| crystal | symmetry | system | functional | electron affinity [eV] | experimental value |
|---|---|---|---|---|---|
| La₃Au₃Bi₄ intermetallic | I-43d, #220 | (211) face, Au termination above Bi, from the bulk band edges | r²SCAN+rVV10 | 4.11 | - |
| C5H5CoN5O3 | P-1 | (001) surface, ending in H over HO, from the bulk band edges | HSE06 | 3.18 | - |
| InIrSe₃ (indium iridium selenide) | R-3, #148 | (2-1-16) face, Se termination above Se and In₂Ir₂Se₂, from the bulk band edges | r²SCAN+rVV10 | 5.03 | - |
| wurtzite ZnSe | P6₃mc, #186 | (11-20) face, ZnSe termination above ZnSe, from the bulk band edges | HSE06 | 3.78 | ZnSe (F-43m): electron affinity 4.09 eV (approximate value) |
| SrV4O10 | P-1 | (001) surface, ending in O over 2 O, 2 O, O and 4 V, from the bulk band edges | HSE06 | 4.29 | - |
| Mg₆TiO₈ (magnesium titanium oxide) | Fm-3m, #225 | (100) face, Mg₂TiO₄ termination above O, from the bulk band edges | HSE06 | 1.29 | - |
| PtGeSe | Pca2₁, #29 | (010) face, Se termination above Pt, from the bulk band edges | r2SCAN | 5.14 | - |
| AgCuHgSiSe4 | I-4 | (103) surface, ending in Se over Si, from the bulk band edges | HSE06 | 4.95 | - |